Computed values

Q: What does EAM (force field) give for monoclinic TiMo2 in P2_1/m, #11?
A: The bulk modulus is 188 GPa.